| Compound | System | Functional | Net number of unpaired spins (0.7 Å apart) | Net number of unpaired spins (0.8 Å apart) | Net number of unpaired spins (0.9 Å apart) | Net number of unpaired spins (1 Å apart) | Net number of unpaired spins (1.1 Å apart) | Net number of unpaired spins (1.2 Å apart) |
|---|---|---|---|---|---|---|---|---|
| isolated neutral P–In atom pair | lowest electronic state found, spin-unrestricted | scalar-relativistic r²SCAN | 0.00 | 0.00 | 0.00 | 0.00 | 0.00 | 0.00 |